Simulation summary

[r²SCAN] V2Ru(001) surface [Cmcm, No. 63], 6.3 Å film: mean density of states in a window of roughly ±0.2 eV centred on EF = 1.160 states/eV per atom
[r2SCAN+rVV10] Pd4P [I41/a]: mean density of states in a window of roughly ±0.2 eV centred on EF = 0.387 states/eV per atom
[r2SCAN+rVV10] V2WFe [Fm-3m], (110) surface, 10.4 Å film (remark: doubtful): mean density of states in a window of roughly ±0.2 eV centred on EF = 0.662 states/eV per atom, spin polarization P close to the Fermi level = -3.95 %, maximum site-projected spin moment = 2.745 Bohr magnetons
[HSE12s] Ir4CoAl5(110) surface [P4/mmm, No. 123], 6.3 Å film: mean density of states in a window of roughly ±0.2 eV centred on EF = 0.351 states/eV per atom, spin polarization P close to the Fermi level = 6.64 %
[TASK] HfAu4Ga(100) surface [Cmmm, No. 65], 4.9 Å film: mean density of states in a window of roughly ±0.2 eV centred on EF = 0.535 states/eV per atom
[PBEsol] Sc6ZnSe5(010) surface [C2/m, No. 12], 17.2 Å film: mean density of states in a window of roughly ±0.2 eV centred on EF = 0.471 states/eV per atom
[HSE06] BaAgSb, (100) film, about 7 Å thick (on the ordered crystal's own axes), with Li for the outermost Ag: mean density of states in a window of roughly ±0.2 eV centred on EF = 0.352 states/eV per atom
[HSE06] GdLa2O3, (10-10) film, about 9 Å thick (on the ordered crystal's own axes): mean density of states in a window of roughly ±0.2 eV centred on EF = 0.253 states/eV per atom, spin polarization P close to the Fermi level = 8.31 %, maximum site-projected spin moment = 6.996 Bohr magnetons
[r2SCAN+rVV10] Sc2IrAl [P4/mmm]: mean density of states in a window of roughly ±0.2 eV centred on EF = 0.457 states/eV per atom, Fermi-surface average of vF = 5.038 10⁵ m/s
[TM] Ag2Al [P21/m, No. 11]: mean density of states in a window of roughly ±0.2 eV centred on EF = 0.275 states/eV per atom
[PBEsol] HfAuN(010) surface [Pmmn, No. 59], 10.1 Å film (remark: doubtful): mean density of states in a window of roughly ±0.2 eV centred on EF = 0.313 states/eV per atom
[HSE06] Ti3Ru2Sn3(10-10) surface [P-62m, No. 189], 6.3 Å film: mean density of states in a window of roughly ±0.2 eV centred on EF = 0.672 states/eV per atom